Calculations on ZnO (0001) covered by Sn4As3 with r2SCAN with HSE06 band edges (remark: this method failed its lab check) yield an n-SBH of -0.38 eV and a p-SBH of 2.88 eV.
Calculations on I41/amd HfSiO4(101) on Im-3m Mo(110) with r2SCAN+rVV10 (remark: this method missed its lab check) yield an out-of-plane electronic dielectric constant of the film of 3.77.
Calculations on a crystalline Ru3Cu electrode on a-HfSiO4, with 7 O/nm² at the interface with DFT-r2SCAN (remark: a learned potential made the glass) yield a work function Φ of the detached electrode of 5.902 eV and a rigid work of separation of 0.883 J m-2.
Calculations on CoAl (110) in contact with NaF (001) with r2SCAN+rVV10 (remark: this method failed a lab check: a work of adhesion's change between two substrates) yield a reversible work per unit area to separate the interface into two free surfaces of 0.38 J m-2, a work of adhesion (capped at twice the metal surface energy) of 0.38 J m-2 and a wetting angle of 149 °.